Calculated properties

ordered ZnSn0.5Si0.5O3 (R3) was studied in SCAN (remark: doubtful: it includes the strain energy of another functional's geometry), where its energy of mixing from ZnSnO3 and ZnSiO3 in the R-3 structure equals 36.31 meV/atom.